Computed values

DFT (r2SCAN) run on Cr3MnSe4 (space group P2/m), ε = +3.6% along [100], all other strain components zero finished: electronic density of states near the Fermi level (within about 0.2 eV) = 0.733 states/eV per atom, spin polarization near the Fermi level = -21.75 %, highest spin moment of any atom = 4.115 μ_B